Formula, Symmetry, Case, Theory, Remark, Magnetic moment per atom [Bohr magnetons per atom]
alpha-MnSe, Fm-3m, -, r2SCAN meta-GGA, not the ground state, 2.5
CuNi3O4, "Fmmm, No. 69", -, rev-vdW-DF2, -, 0.4
IrNi2Cu, "Cmcm, No. 63", -, optB88-vdW, -, 0.1
LaFe3B4O12, "R32, No. 155", +0.75% biaxial strain in the (0001) plane, rSCAN, not the ground state, 0.8
Mn2Ir3Cu3, "P-4m2, No. 115", at 15 GPa, DFT (PBE), -, 0.8
MoFeB2, "Pmc21, No. 26", on the lattice of CrFeB2, RPBE, -, 0.3
FePtPd6, "Cmcm, No. 63", on the lattice of FePtNi6, DFT (PBEsol), -, 0.5
V3MnP4O16, "Pm, No. 6", -, PBE+U, -, 0.4
MnFePtCo, "Pmmm, No. 47", -, WC, -, 2.2
CaTiCd4Sb4, "P2/m, No. 10", -, DFT (PBE), -, 0.2
AgMnMo2O8, P2/c, -, r2SCAN meta-GGA, -, 0.3
MnB2ZrO6, "R-3, No. 148", -, mBJ, -, 0.5
SrMnSn2, "I4/mmm, No. 139", -, DFT (PBE), not the ground state, 0.8
MnFeNi, "I4mm, No. 107", -, DFT (PBE), not the ground state, 1.3
WVO4, "Cmmm, No. 65", -, LDA+U, -, 0.4
O3-type NaVS2, -, -, r²SCAN+rVV10, not the ground state, 0.5
FeCo2Ni, "Pmmm, No. 47", -, DFT (PBE), -, 1.6
MnBi2S2Te2, -, nanosheet, HSE06 hybrid DFT, -, 0.7
VSnSe4, -, "nanosheet, +1% uniaxial strain along a shortest lattice vector", DFT (PBE), -, 0.1
La2MnFeO6, Fm-3m, -, DFT-LDA, -, 0.7
TaWCo, "P3m1, No. 156", -, DFT (PBE), -, 0.3
MnFe2Pt2Ni7, Pmmm, -1% uniaxial strain along [001], DFT (PBE), -, 1.2
Mn2Pd3Ag3, I4mm, "+1.5% uniaxial strain along [001], other dimensions held", DFT (PBE), -, 1.1
Co4InBi, "P-6m2, No. 187", at 12 GPa, DFT (PBEsol), -, 0.4